First-principles data

Formula & Space group & Case & Functional & Remark & Result \\
\hline
Sb$_4$TeSe$_3$Cl$_4$ & P3m1 & -1.6% biaxial strain in the (0001) plane & MACE-MPA-0+D3(BJ) (machine-learned potential) & - & volume per atom 29.7 Å³ per atom \\
MnIr$_2$Sn$_4$ & R$\bar{3}$m & - & MACE-MPA-0 (machine-learned potential) & not the ground state & softest optical mode frequency at q = 0 (negative if unstable) 47.71 1/cm \\